1. third transition state in the aqueous cleavage of the Si-N bond of Si(CH3)2(NH2)-NHSiH3 (a cluster model of SiCN) by HF with HCl, 3 further explicit waters, etchant at 1 mol/L, its parts already together, associative path; at this point: Si-N breaks: B3LYP-D4/C-PCM (remark: the vibrations don't confirm a saddle) Si–N distance to the leaving group 2.610 Å, imaginary frequency magnitude 16 cm⁻¹
2. third intermediate in the aqueous cleavage of the Si-N bond of SiF3-N(SiH3)2 (a cluster model of silicon nitride) by H2O2 (keeping its O-O bond), 3 further explicit waters, etchant at 1 mol/L, associative path; at this point: adduct: B3LYP-D4/C-PCM Si–N distance to the leaving group 1.992 Å, length of the new Si-O bond 1.638 Å, angle subtended at the central atom by the added group and the leaving group 88 deg
3. first transition state in the aqueous cleavage of the Si-N bond of SiCl(OH)2-NHSiH3 (a cluster model of nitride with leftover Cl) by HO2⁻ (keeping its O-O bond), 3 further explicit waters, etchant at 1 mol/L, associative path; at this point: Si-O forms: B3LYP-D4/C-PCM Si–N distance to the leaving group 1.710 Å, imaginary frequency magnitude 58 cm⁻¹, d(Si–O) of the forming bond 2.614 Å, angle between the incoming and leaving groups at the reaction center 79 deg
4. sixth transition state in the aqueous cleavage of the Si-N bond of SiF3-N(SiH3)2 (a cluster model of silicon nitride) by H2O2 (keeping its O-O bond), 3 further explicit waters, etchant at 1 mol/L, associative path; at this point: Si-N breaks and H transfer: B3LYP-D4/C-PCM Si–N distance to the leaving group 2.685 Å, imaginary frequency magnitude 72 cm⁻¹
5. TS2 for cleavage of the Si–N bond of SiF3–NHSi(NH2)3 (silicon nitride cluster model) by aqueous HF, 3 further explicit waters, etchant at 1 mol/L, associative path; at this point: Si-O forms: B3LYP-D4/C-PCM Si–N distance to the leaving group 1.751 Å, imaginary frequency magnitude 84 cm⁻¹, d(Si–O) of the forming bond 2.702 Å, angle between the incoming and leaving groups at the reaction center 82 deg
6. third transition structure along the Si–N scission pathway for the aqueous reaction of H2F3⁻ with silicon nitride modeled as a Si(NH2)F2-NHSiH3 cluster, 3 further explicit waters, etchant at 1 mol/L, associative path; at this point: Si-O forms: B3LYP-D4/C-PCM Si–N distance to the leaving group 1.726 Å, imaginary frequency magnitude 87 cm⁻¹, d(Si–O) of the forming bond 2.737 Å, angle between the incoming and leaving groups at the reaction center 81 deg
7. TS-4 in the aqueous H3PO4 etching of SiCN, modelled as Si-N bond cleavage in the SiF3-NHCH3 cluster, 3 further explicit waters, etchant at 1 mol/L, associative path; at this point: H transfer: B3LYP-D4/C-PCM Si–N distance to the leaving group 1.946 Å, imaginary frequency magnitude 423 cm⁻¹
8. the third intermediate in the aqueous cleavage of the Si-N bond of Si(OSiH3)(NH2)2-NHSiH3 (a cluster model of silicon oxynitride) by two HF, 3 further explicit waters, etchant at 1 mol/L, its parts already together, associative path; at this point: adduct: B3LYP-D4/C-PCM Si–N distance to the leaving group 1.771 Å, length of the new Si-F bond 1.703 Å, angle subtended at the central atom by the added group and the leaving group 93 deg
9. intermediate in the aqueous cleavage of the Si-N bond of Si(OPO(OH)2)(OH)2-NHSiH3 (a cluster model of nitride in phosphoric acid) by HF2⁻ with NH4⁺, 3 further explicit waters, etchant at 1 mol/L, its parts already together, associative path; at this point: adduct: B3LYP-D4/C-PCM Si–N distance to the leaving group 1.972 Å, length of the new Si-F bond 1.722 Å, angle subtended at the central atom by the added group and the leaving group 177 deg
10. the third intermediate in the aqueous cleavage of the Si-N bond of Si(NH2)2(OH)-NHSiH3 (a cluster model of silicon nitride) by acid hydrolysis with H3O⁺, 6 further explicit waters, etchant at 1 mol/L, associative path; at this point: adduct: B3LYP-D4/C-PCM Si–N distance to the leaving group 1.729 Å
11. fourth transition state in the aqueous cleavage of the Si-N bond of SiF3-NHCH3 (a cluster model of SiCN) by F⁻, 3 further explicit waters, etchant at 1 mol/L, associative path; at this point: Si-N breaks: B3LYP-D4/C-PCM Si–N distance to the leaving group 3.226 Å, imaginary frequency magnitude 92 cm⁻¹
12. intermediate in the aqueous cleavage of the Si-N bond of Si(OH)2F-NHSiH3 (a cluster model of silicon nitride) by two HF, 3 further explicit waters, etchant at 1 mol/L, its parts already together, associative path; at this point: adduct: B3LYP-D4/C-PCM Si–N distance to the leaving group 1.981 Å
13. fifth transition state in the aqueous cleavage of the Si-N bond of Si(NH2)2(OH)-NHSiH3 (a cluster model of silicon nitride) by OH⁻, 4 further explicit waters, etchant at 1 mol/L, associative path; at this point: H transfer: B3LYP-D4/C-PCM Si–N distance to the leaving group 2.090 Å, imaginary frequency magnitude 783 cm⁻¹
14. intermediate of the gas-phase ligand exchange Ti(N(CH3)2)4 + SiH2Cl2 → TiH(N(CH3)2)3 + SiHCl2N(CH3)2, singlet, with both the old and the new bonds: ωB97X-D3(BJ) silicon–nitrogen distance for the bond that the reaction forms 1.82 Å, Mayer bond order (MBO) of the Si–N bond created during the reaction 0.82
15. the first transition state in the aqueous cleavage of the Si-N bond of Si(OH)3-NHSiH3 (a cluster model of silicon nitride) by HF2⁻, no further explicit waters, etchant at 1 mol/L, associative path; at this point: Si-F forms: B3LYP-D4/C-PCM Si–N distance to the leaving group 1.722 Å, imaginary frequency magnitude 107 cm⁻¹, d(Si–F) of the forming bond 2.092 Å, angle between the incoming and leaving groups at the reaction center 84 deg
16. the fourth transition state in the aqueous cleavage of the Si-N bond of SiF3-N(SiH3)2 (a cluster model of silicon nitride) by HF, 4 further explicit waters, etchant at 1 mol/L, associative path; at this point: Si-N breaks: B3LYP-D4/C-PCM Si–N distance to the leaving group 3.152 Å, imaginary frequency magnitude 57 cm⁻¹
17. the product complex of the gas-phase silylation Sc(Me-amd)Cp2 + Si2H6 → Sc(SiH3)Cp2 + SiH3N(C(CH3)(NCH3))(CH3), singlet; Me-amd: N,N'-dimethylacetamidinate: ωB97X-D3(BJ) silicon–nitrogen distance for the bond that the reaction forms 1.78 Å, Mayer bond order (MBO) of the Si–N bond created during the reaction 0.96
18. second intermediate in the aqueous cleavage of the Si-N bond of SiF2-NH in the ring SiF2NH(SiH2NH) (a cluster model of silicon nitride) by HF2⁻, 3 further explicit waters, etchant at 1 mol/L, associative path; at this point: adduct: B3LYP-D4/C-PCM Si–N distance to the leaving group 1.720 Å
19. transition state of the gas-phase ligand exchange Sc(Me-amd)Cp2 + Si2H6 → ScHCp2 + CH3NC(CH3)N(CH3)SiH2SiH3, singlet path, step 1 of 2; Me-amd: N,N'-dimethylacetamidinate: ωB97X-D3(BJ) silicon–nitrogen distance for the bond that the reaction forms 2.41 Å, Mayer bond order (MBO) of the Si–N bond created during the reaction 0.17
20. the fifth intermediate in the aqueous cleavage of the Si-N bond of Si(NH2)2(OH)-NHSiH3 (a cluster model of silicon nitride) by water, 6 further explicit waters, in pure water, associative path; at this point: adduct: B3LYP-D4/C-PCM Si–N distance to the leaving group 2.012 Å
21. transition state of the gas-phase protolysis SiH(N(CH3)2)3 + HCOOH → SiH(N(CH3)2)2(OCHO) + HN(CH3)2, singlet path: ωB97X-D3(BJ) Si···N separation in the bond undergoing cleavage 1.83 Å, Si–N Mayer BO (bond being broken) 0.83, H···O separation in the bond undergoing cleavage 1.37 Å, H–O Mayer BO (bond being broken) 0.45, bond-forming Si···O distance 2.82 Å, Mayer bond order of the forming Si-O bond 0.13
22. earliest transition state on the aqueous acid-hydrolysis path with H3O⁺ for the Si-N bond of the silicon nitride cluster Si(NH2)3-NH2, 2 further explicit waters, etchant at 1 mol/L, associative path; at this point: Si-O forms: B3LYP-D4/C-PCM Si–N distance to the leaving group 1.698 Å, imaginary frequency magnitude 120 cm⁻¹, d(Si–O) of the forming bond 2.367 Å, angle between the incoming and leaving groups at the reaction center 83 deg
23. the second intermediate in the aqueous cleavage of the Si-N bond of Si(OH)3-NHSi(OH)3 (a cluster model of silicon nitride) by HO2⁻ (keeping its O-O bond), 3 further explicit waters, etchant at 1 mol/L, associative path; at this point: adduct: B3LYP-D4/C-PCM Si–N distance to the leaving group 2.009 Å
24. first transition state in the aqueous cleavage of the Si-N bond of SiF3-N(SiH3)2 (a cluster model of silicon nitride) by H2O2 (keeping its O-O bond), 3 further explicit waters, etchant at 1 mol/L, associative path; at this point: Si-O forms: B3LYP-D4/C-PCM Si–N distance to the leaving group 1.690 Å, imaginary frequency magnitude 119 cm⁻¹, d(Si–O) of the forming bond 2.332 Å, angle between the incoming and leaving groups at the reaction center 87 deg
25. the second intermediate in the aqueous cleavage of the Si-N bond of Si(NH2)(OH)2-NHSiH3 (a cluster model of silicon nitride) by HF2⁻ with NH4⁺, 3 further explicit waters, etchant at 1 mol/L, its parts already together, associative path; at this point: adduct: B3LYP-D4/C-PCM Si–N distance to the leaving group 1.979 Å, length of the new Si-F bond 1.644 Å, angle subtended at the central atom by the added group and the leaving group 87 deg
26. sixth transition state in the aqueous cleavage of the Si-N bond of Si(NH2)2(OH)-N(SiH3)2 (a cluster model of silicon nitride) by HF with H3PO4, 3 further explicit waters, etchant at 1 mol/L, its parts already together, associative path; at this point: 2 H transfers: B3LYP-D4/C-PCM Si–N distance to the leaving group 1.877 Å, imaginary frequency magnitude 566 cm⁻¹
27. third intermediate in the aqueous cleavage of the Si-N bond of Si(NH2)2(OH)-N(SiH3)2 (a cluster model of silicon nitride) by HF with H3PO4, 3 further explicit waters, etchant at 1 mol/L, its parts already together, associative path; at this point: adduct: B3LYP-D4/C-PCM Si–N distance to the leaving group 1.815 Å, length of the new Si-F bond 1.714 Å, angle subtended at the central atom by the added group and the leaving group 93 deg
28. second intermediate in the aqueous cleavage of the Si-N bond of Si(OH)3-NHSi(OH)3 (a cluster model of silicon nitride) by F⁻ with NH4⁺, 3 further explicit waters, etchant at 1 mol/L, its parts already together, associative path; at this point: adduct: B3LYP-D4/C-PCM Si–N distance to the leaving group 1.998 Å, length of the new Si-F bond 1.703 Å, angle subtended at the central atom by the added group and the leaving group 177 deg
29. silicon nitride cluster SiF3-N(SiH3)2, first transition state of aqueous Si-N bond cleavage by water, 2 further explicit waters, in pure water, associative path; at this point: Si-O forms: B3LYP-D4/C-PCM Si–N distance to the leaving group 1.683 Å, imaginary frequency magnitude 118 cm⁻¹, d(Si–O) of the forming bond 2.550 Å, angle between the incoming and leaving groups at the reaction center 81 deg
30. fourth intermediate in the aqueous cleavage of the Si-N bond of Si(NH2)2(OH)-NH2 (a cluster model of silicon nitride) by HF with HCl, 3 further explicit waters, etchant at 1 mol/L, its parts already together, associative path; at this point: adduct: B3LYP-D4/C-PCM Si–N distance to the leaving group 1.954 Å, length of the new Si-F bond 1.720 Å, angle subtended at the central atom by the added group and the leaving group 86 deg
31. second transition state of H3PO4-aided water attack on the SiBN model cluster SiF3-NHBH2 in aqueous solution (Si–N cleavage pathway), 3 further explicit waters, etchant at 1 mol/L, associative path; at this point: H transfer: B3LYP-D4/C-PCM Si–N distance to the leaving group 1.745 Å, imaginary frequency magnitude 462 cm⁻¹